Simulation summary

PBE run on NiNb2C2 (P4/mbm) finished: magnetic moment = 0.0 μB/atom
r2SCAN run on AgV2O4 (Pmma) finished: magnetic moment = 0.4 μB/atom
PBE run on SnAl9V3 (P63/mmc) finished: magnetic moment = 0.0 μB/atom
PBE run on Cr4MoZr (P-3m1) finished: magnetic moment = 0.0 μB/atom